Simulation summary

r2SCAN predicts that Cd7Se3Te4 (space group R3m) (remark: without LO-TO splitting) has a highest zone-center phonon of 192 cm⁻¹.
rVV10 gives PdNiVTi5 (space group Pmm2) a density of states within about 0.2 eV of the Fermi level of 1.167 states/eV per atom.
SG4 predicts that Pb3Ge3S2Se2Te2 (space group Cm) (remark: doubtful) has a hole mass (harmonic mean over directions) of 0.217 m_e.
PET-OMat-S (machine-learned potential) predicts that ordered ScZr0.5Ti0.5Au4 (space group I4/mmm) has a formation energy of -0.69 eV per atom.
WC gives ordered IrAsSe0.75S0.25 (space group R3) a hole mass (harmonic mean over directions) of 0.449 m_e.
PBEsol predicts that Al5N2As3 (space group R3m) (remark: without LO-TO splitting) has a highest zone-center phonon of 668 cm⁻¹.
LDA gives HgRb2Se2 (space group I4/mmm) (remark: doubtful: it includes the strain energy of another functional's geometry) a formation energy of -0.82 eV per atom.
HISS gives L12 Pt3In (space group Pm-3m) (+1.6% biaxial strain in the (111) plane, other dimensions held) a lowest optical phonon at the zone centre (negative if imaginary) of 99.15 cm⁻¹.